With HSE06, we obtain for Ga substituting for Al in Sr2Al3Sn (R-3m) (1 in 12) an electronic density of states near the Fermi level (within about 0.4 eV) of 0.327 states/eV per atom.

Calculations on Co substituting for Si (site 2 of 2) in alpha-strontium metasilicate (C2/c) (1/6 substitution) with r2SCAN yield a lattice parameter along the a axis of 12.35 Å, a unit-cell edge length b of 7.195 Å, a unit cell dimension c of 10.90 Å, an avg. dopant–NN distance (4 neighbors) of 1.777 Å and a relative change in mean atomic volume of 0.639 %.

With r2SCAN, we obtain for the neutral Si vacancy in Y2TiNbSi2 (P-4m2) (24 atoms per supercell) (remark: doubtful: the cells may be in different spin or electronic states, so their differences needn't come from the stated change) a spin polarization near EF of 18.28 % and a total magnetic moment per cell of 5.074 μB.

With PBEsol, we obtain for Fe substituting for Cr in Cr2Pd9Zn (P4/mmm) (1/8 substitution) (remark: not the ground state) an electronic density of states near the Fermi level (within about 0.4 eV) of 1.133 states/eV per atom, a spin polarization near EF of 34.13 % and a maximum site-projected spin moment of 3.303 μB.